Calculated properties

Compound; Space group; Case; measured; Method; Remark; Formation energy [eV per atom]
AlInO3; C2/m; -; -; PBE; doubtful: it includes the strain energy of another functional's geometry; -2.11
HfN; P-6m2; -; HfN (B1, Fm-3m): formation enthalpy = -1.91 eV/atom (298 K); MACE-MPA-0 (machine-learned potential); -; -1.40
Pd2Si; P6_3/mmc; -; Pd2Si (P-62m): formation enthalpy = -240 kJ/mol (298 K); r2SCAN; -; -0.48
Ca2NbSnO6; I4/m; -; -; WC; -; -2.67
SnNbS4; -; 2D sheet; -; PET-MAD-S 1.6 (machine-learned potential); -; -0.79
V2Er3Se8; R-3c; -; -; PBE; -; -1.46
MnCd3As2I2; P3m1; -; -; PBE; doubtful: it includes the strain energy of another functional's geometry; -0.19
Mo4Nb; R-3m; -; -; PBEsol; -; 0.33